Simulation summary

At the r2SCAN level, Sr2PO3N (space group Pnma, orthorhombic) shows an average net Bader charge per Sr atom of 1.62 e, an average net Bader charge per P atom of 3.73 e, an average net Bader charge per O atom of -1.60 e and an average net Bader charge per N atom of -2.16 e.